With transition-state theory on RPBE//r2SCAN+rVV10, we obtain for the ligand transfer F* + GaCl3 → Cl* + GaFCl2, which hands Cl to a top Si atom (originally bonded to 3 O and 1 F) on α-cristobalite SiO2(101) with 4.9 F per nm² (1.63 nm² cell) (remark: r2SCAN+rVV10 missed its lab check on barriers; a higher saddle may lie on the way) a log10 of the rate of crossing the barrier in s⁻¹ (from the gas at 1 Torr, per free site, 150 °C) of -17.8, a log10 of the rate of crossing the barrier in s⁻¹ (from the gas at 1 Torr, per free site, 250 °C) of -14.2 and a log10 of the rate of crossing the barrier in s⁻¹ (from the gas at 1 Torr, per free site, 350 °C) of -11.8. Calculations on the etch step (*Si)(*SiH)Si(OH)2 + HF(g) → (*Si)SiF(OH)2 + *SiH2 (HF breaking the Si-Si chain bond; once the site has reacted with 1 H2O) on Si(110), with one H on each top Si atom (1.25 nm² cell) with transition-state theory on HSE06-D3(BJ)//r2SCAN+rVV10 (remark: r2SCAN+rVV10 missed its lab check on barriers) yield a log10 of the rate of crossing the barrier in s⁻¹ (from the gas at 1 Torr, per free site, 25 °C) of -17.3, a log10 of the rate of crossing the barrier in s⁻¹ (from the gas at 1 Torr, per free site, 250 °C) of -8.7, a log10 of the rate of crossing the barrier in s⁻¹ (from the gas at 1 Torr, per free site, 600 °C) of -4.1, a log10 of the rate constant of crossing the barrier in s⁻¹ (from the adsorbed state, 25 °C) of -15.4, a log10 of the rate constant of crossing the barrier in s⁻¹ (from the adsorbed state, 250 °C) of -3.4 and a log10 of the rate constant of crossing the barrier in s⁻¹ (from the adsorbed state, 600 °C) of 3.1. Calculations on the ligand transfer F* + AlH(CH3)2 → H* + AlF(CH3)2, which hands H to a top Al atom (originally bonded to 3 O and 3 F) on fluorinated α-Al2O3(0001), with 15.3 F per nm² (1.37 nm² cell) with transition-state theory on r2SCAN+rVV10 (remark: this method missed its lab check on barriers; a lower path may exist) yield a log10 of the rate of crossing the barrier in s⁻¹ (from the gas at 1 Torr, per free site, 150 °C) of -15.5, a log10 of the rate of crossing the barrier in s⁻¹ (from the gas at 1 Torr, per free site, 250 °C) of -12.4, a log10 of the rate of crossing the barrier in s⁻¹ (from the gas at 1 Torr, per free site, 350 °C) of -10.3, a log10 of the rate constant of crossing the barrier in s⁻¹ (from the adsorbed state, 150 °C) of -7.6, a log10 of the rate constant of crossing the barrier in s⁻¹ (from the adsorbed state, 250 °C) of -3.8 and a log10 of the rate constant of crossing the barrier in s⁻¹ (from the adsorbed state, 350 °C) of -1.2. Calculations on the etch step (*Ge)3Ge(NH2) + H2O(g) → (*Ge)2Ge(NH2)(OH) + *GeH (H2O breaking the Ge-Ge back bond) on Ge(111) with a single hydrogen atom chemisorbed on each first-layer germanium atom (periodic slab with a lateral area of 1.25 nm²) with transition-state theory on r2SCAN+rVV10 (remark: this method missed its lab check on barriers) yield a log10 of the rate of crossing the barrier in s⁻¹ (from the gas at 1 Torr, per free site, 25 °C) of -26.6, a log10 of the rate of crossing the barrier in s⁻¹ (from the gas at 1 Torr, per free site, 250 °C) of -14.4, a log10 of the rate of crossing the barrier in s⁻¹ (from the gas at 1 Torr, per free site, 600 °C) of -7.8, a log10 of the rate constant of crossing the barrier in s⁻¹ (from the adsorbed state, 25 °C) of -22.6, a log10 of the rate constant of crossing the barrier in s⁻¹ (from the adsorbed state, 250 °C) of -8.5 and a log10 of the rate constant of crossing the barrier in s⁻¹ (from the adsorbed state, 600 °C) of -1.0. With transition-state theory on r2SCAN+rVV10, we obtain for the etch step (*N)3SiF + HCl(g) → (*N)2SiClF + *NH (HCl breaking the Si-N back bond) on amorphous Si$_3$N$_4$ substrate covered with NH$_2$ at 4.3 per nm² and NH at 4.3 per nm² (Si site, starting coordination 1 F (1.60 Å) + 3 N (1.73, 1.76, 1.78 Å), rupture of the 1.73 Å bond, lateral cell area 1.16 nm²) (remark: this method missed its lab check on barriers; a higher saddle may lie on the way; a lower path may exist; its edge-sharing tetrahedra may be unusually reactive; one patch of a glass that a learned potential made; one site of one small amorphous model; the surface is metastable, as it has a lower form) a log10 of the rate of crossing the barrier in s⁻¹ (from the gas at 1 Torr, per free site, 250 °C) of -4.3 and a log10 of the rate of crossing the barrier in s⁻¹ (from the gas at 1 Torr, per free site, 600 °C) of -1.7. Calculations on the reaction In(CH3)3(g) + H* → In(CH3)2* + CH4(g) (exchange with a surface group; the molecule's C atom bonds to the surface group's H atom, and the rest of the molecule stays on the surface) at a surface N atom on H-passivated InN(000$\bar{1}$) (three out of four top-layer atoms carry H, 1.30 nm² simulation cell) with transition-state theory on rev-vdW-DF2//r2SCAN+rVV10 (remark: not checked against measurements) yield a log10 of the rate of crossing the barrier in s⁻¹ (from the gas at 1 Torr, per free site, 400 °C) of 2.3, a log10 of the rate of crossing the barrier in s⁻¹ (from the gas at 1 Torr, per free site, 550 °C) of 2.1, a log10 of the rate of crossing the barrier in s⁻¹ (from the gas at 1 Torr, per free site, 700 °C) of 1.9, a log10 of the rate constant of crossing the barrier in s⁻¹ (from the adsorbed state, 400 °C) of 5.1, a log10 of the rate constant of crossing the barrier in s⁻¹ (from the adsorbed state, 550 °C) of 6.7 and a log10 of the rate constant of crossing the barrier in s⁻¹ (from the adsorbed state, 700 °C) of 7.9. With transition-state theory on rev-vdW-DF2//r2SCAN+rVV10, we obtain for the reaction P(SiH3)3(g) + Cl* → P(SiH3)2* + SiH3Cl(g) (exchange with a surface group; the two bonds swap partners) at a surface Sn atom next to Ge on Cl-covered Ge(001)-2×1 (2.56 nm² cell) (remark: not checked against measurements) a log10 of the rate of crossing the barrier in s⁻¹ (from the gas at 1 Torr, per free site, 300 °C) of -3.5, a log10 of the rate of crossing the barrier in s⁻¹ (from the gas at 1 Torr, per free site, 400 °C) of -3.1, a log10 of the rate of crossing the barrier in s⁻¹ (from the gas at 1 Torr, per free site, 500 °C) of -2.8, a log10 of the rate constant of crossing the barrier in s⁻¹ (from the adsorbed state, 300 °C) of 5.8, a log10 of the rate constant of crossing the barrier in s⁻¹ (from the adsorbed state, 400 °C) of 6.8 and a log10 of the rate constant of crossing the barrier in s⁻¹ (from the adsorbed state, 500 °C) of 7.5.